Computed values

With HSE, we obtain for TiSnS4 (space group P3m1, no. 156) (at a pressure of 1 GPa) a calculated band gap Eg of 1.04 eV.
Calculations on ordered CdSe0.25Te0.75 (space group R3m, no. 160) with PBE0 yield a calculated band gap Eg of 1.66 eV.